When MgCdTe2 [P-4m2] (at 1.5 GPa) is calculated with r²SCAN, the volumetric change is -3.472 %.
When ScTiP2 [R-3m] (at 15 GPa) is calculated with r²SCAN, the volumetric change is -9.669 %.